First-principles data

gas-phase reaction Rh(OH)2Cl + H2O → Rh(OH)3 + HCl
functional: ωB97X-D3(BJ)
Rh-O distance (new bond in the first product): 1.82 Å
Rh-O Mayer bond order (new bond in the first product): 0.97
Hirshfeld charge on the Rh in the first product: 0.51 e
H-Cl distance (new bond in the second product): 1.28 Å
H-Cl Mayer bond order (new bond in the second product): 0.99